Simulation summary

crystal & space group & system & functional & ΔE vs. the undeformed cell [meV per atom] & uniaxial stress (tension positive) [GPa] \\
\hline
NaBiO2 & C2/c & [001] axis strained uniaxially by +1.5% & MACE-MPA-0 (machine-learned potential) & 1.185 & 1.580 \\